Simulation summary

| Compound | Space group | Method | V/N [Å³ per atom] |
|---|---|---|---|
| TiTaSbO6 | P-31c, trigonal | r²SCAN | 12.5 |